Computed values

According to B3LYP-D4/C-PCM with no outer waters, the [Hf(H2NSO3)(OH)3(H2O)2] species in an aqueous medium (distorted octahedral, singlet, ligand bound by 1 sulfuryl O; ligand, in any protonation state: sulfamate) has a bond length from Hf to the ligand's sulfuryl O of 2.229 Å, a bond length from Hf to hydroxide of 1.996 Å, a shortest bond length from Hf to water of 2.304 Å and a longest bond length from Hf to water of 2.317 Å.
According to B3LYP-D4/C-PCM with no outer waters, aqueous-phase [Hf(SO4)(H2O)7]2+ (square antiprismatic, singlet, ligand bound by 1 sulfuryl O; ligand, in any protonation state: sulfate) has a bond length from Hf to the ligand's sulfuryl O of 2.072 Å, a shortest bond length from Hf to water of 2.214 Å and a longest bond length from Hf to water of 2.277 Å.